Computed values

r2SCAN meta-GGA gives Zr$_{3}$TaC$_{2}$N$_{2}$ (space group R$\bar{3}$m) (+3% biaxial strain in the (0001) plane, other dimensions held) a DOS near E$_{F}$ (about ±0.2 eV) of 0.310 states/eV per atom, a strain energy of 40.61 meV/atom and an average in-plane normal stress (+ tensile, − compressive) of 16.89 GPa.
DFT (PBEsol) gives AgAlTeSe (space group I2$_{1}$2$_{1}$2$_{1}$) a bulk elastic modulus of 54 GPa.
HSE06 hybrid DFT gives magnesium metagermanate ilmenite (+3% biaxial strain in the (10-10) plane, other dimensions held) a minimum optical phonon frequency ω$_{min}$ at the Γ point (imaginary modes negative) of 184.6 cm^-1.
revTPSS predicts that Ga5N3PAs (space group Imm2) has a calculated band gap of 0.00 eV.
MACE-MPA-0 (machine-learned potential) predicts that RuCoNiAl3 (space group P4mm) has a bulk elastic modulus of 178 GPa.
rVV10 gives Cu3PO4 (space group P-3m1) (remark: doubtful) a hole effective mass (harmonic mean over directions) of 2.621 m0.
r2SCAN meta-GGA predicts that Sr$_{2}$Au$_{3}$Sn (space group R$\bar{3}$m) has an atomic volume of 24.1 Å³/atom.
HSE06 hybrid DFT predicts that ordered Sc$_{0.5}$Al$_{0.5}$N (space group P$\bar{4}$m2) (+2% biaxial strain in the (110) plane, other dimensions held) has a calculated band gap of 3.38 eV.
r2SCAN+SOC predicts that Cu3Ti-type Cu$_{3}$Sn (+0.8% biaxial strain in the (001) plane) has a DOS near E$_{F}$ (about ±0.2 eV) of 0.256 states/eV per atom, a strain energy of 0.832 meV/atom and an average in-plane normal stress (+ tensile, − compressive) of 1.204 GPa.
HSE06 hybrid DFT gives Ti3Ir2Ga3 (space group P-62m) a bulk elastic modulus of 168 GPa.
DFT (PBEsol) gives Sc$_{2}$YAl$_{2}$N$_{5}$ (space group R3m) an elastic tensor component C$_{44}$ of 141.6 GPa, a Poisson's ratio (Voigt–Reuss–Hill average) of 0.229, a longitudinal wave speed c$_{L}$ in a polycrystal of 9.185 km/s, a v$_{t}$ (polycrystal) of 5.444 km/s and a Debye temperature Θ$_{D}$ from the average sound velocity of 816.2 K.
LMBJ gives KNa2H3 (space group Immm) (remark: doubtful) a hole effective mass (harmonic mean over directions) of 3.785 m0.
r2SCAN meta-GGA gives La$_{4}$Pt$_{4}$Bi$_{3}$Sb (space group Imm2) a volumetric mass density of 10.89 g/cc, a ⟨d$_{NN}$⟩ of 2.908 Å, a unit cell dimension a of 4.668 Å, a b-axis length of 16.69 Å, a lattice constant c of 8.156 Å and an average nearest-neighbor distance at the 3-coordinate Bi site of 2.730 Å.
r2SCAN meta-GGA gives Sc$_{2}$InN$_{3}$ (space group P$\bar{3}$m1) (-3.6% biaxial strain in the (0001) plane) a strain energy of 50.18 meV/atom and an average in-plane normal stress (+ tensile, − compressive) of -19.52 GPa.
WC predicts that D019 Fe$_{3}$Ga has a total magnetic moment per atom of 1.56 μB per atom.
HSEsol predicts that CaCu$_{2}$SiO$_{4}$ (space group I$\bar{4}$2m) has a Debye temperature Θ$_{D}$ from the average sound velocity of 376.4 K.